Formula  Case  Theory  e²Qq/h of ¹¹⁵In [MHz]  EFG asymmetry (V_xx − V_yy)/V_zz  N↑ − N↓ in the atom's Voronoi cell [electrons]  Spin-up minus spin-down s occupation in the atom's PAW sphere [electrons]  l = 1 component of the spin population in the atom's PAW sphere [electrons]  Atomic d spin population ρ_d (PAW sphere) [electrons]
bixbyite In2O3  N–Ga defect pair (N_O–Ga_In), charge +2, spin 1/2, on the In site with 6 O at a mean 2.19 Å, about C1 symmetry, nucleus: In with 6 O at 2.10 to 2.26 Å, 3.15 Å from the atom with the most spin  HSE  193  0.42  0.006  0.002  0.003  0.002